DFT results

We ran optB86b-vdW on Pt2Al3 (space group No. 164) and found that its density of electronic states g(E) within roughly 0.2 eV on either side of the Fermi level is 0.176 states/eV per atom.
We ran PBEsol on TaReSi4 (space group No. 12) and found that its density of electronic states g(E) within roughly 0.2 eV on either side of the Fermi level is 0.201 states/eV per atom.
When LaCuAl3 (space group No. 107) is calculated with PBEsol, the density of electronic states g(E) within roughly 0.2 eV on either side of the Fermi level is 0.281 states/eV per atom.
When a (110) film of K (about 11 Å thick) is calculated with WC, the density of electronic states g(E) within roughly 0.2 eV on either side of the Fermi level is 0.883 states/eV per atom.
We ran PBEsol on the (010) surface of Ti2CN (space group C2/m) (4.5 Å film) and found that its density of electronic states g(E) within roughly 0.2 eV on either side of the Fermi level is 0.400 states/eV per atom.
When a (10-11) thin film of ThCu2 (about 10 Å thick, with Au for the outermost Cu) is calculated with r2SCAN+SOC, the density of electronic states g(E) within roughly 0.2 eV on either side of the Fermi level is 0.735 states/eV per atom.
When a (110) slab of NiCu (space group No. 221) (6.0 Å film) is calculated with PBE, the density of electronic states g(E) within roughly 0.2 eV on either side of the Fermi level is 1.471 states/eV per atom, the degree of spin polarisation around EF is -73.13 % and the maximum local spin moment is 0.412 Bohr magnetons.
We ran PBEsol on a (100) slab of CrCoCu (space group No. 44) (5.0 Å film) (remark: doubtful) and found that its density of electronic states g(E) within roughly 0.2 eV on either side of the Fermi level is 1.082 states/eV per atom.
When the (110) surface of rock-salt HfC (space group Fm-3m) (11.5 Å film) is calculated with PBE, the density of electronic states g(E) within roughly 0.2 eV on either side of the Fermi level is 0.358 states/eV per atom.
We ran PBE on the (100) surface of Ir3Rh (space group I4/mmm) (3.8 Å film) and found that its density of electronic states g(E) within roughly 0.2 eV on either side of the Fermi level is 2.005 states/eV per atom.
We ran PW91 on a (110) thin film of TaC (about 10 Å thick, with V for the outermost Ta) and found that its density of electronic states g(E) within roughly 0.2 eV on either side of the Fermi level is 0.450 states/eV per atom.
We ran PBEsol on a (010) slab of W2MoGeSi5 (space group No. 8) (9.1 Å film) and found that its density of electronic states g(E) within roughly 0.2 eV on either side of the Fermi level is 0.543 states/eV per atom.
We ran LDA on B2 BeCo and found that its density of electronic states g(E) within roughly 0.2 eV on either side of the Fermi level is 1.058 states/eV per atom, its Fermi velocity averaged over the Fermi surface is 3.256 10⁵ m/s, its degree of spin polarisation around EF is -28.96 % and its maximum local spin moment is 0.238 Bohr magnetons.
We ran PBE on a (11-20) slab of ZrTiVN3 (space group No. 156) (7.6 Å film) and found that its density of electronic states g(E) within roughly 0.2 eV on either side of the Fermi level is 0.568 states/eV per atom.
We ran r2SCAN on a (100) slab of NiZnAs2Te2 (space group No. 31) (6.5 Å film) and found that its density of electronic states g(E) within roughly 0.2 eV on either side of the Fermi level is 0.735 states/eV per atom.
When a (311) slab of ThB6 (space group No. 221) (6.2 Å film) is calculated with PBEsol, the density of electronic states g(E) within roughly 0.2 eV on either side of the Fermi level is 0.314 states/eV per atom.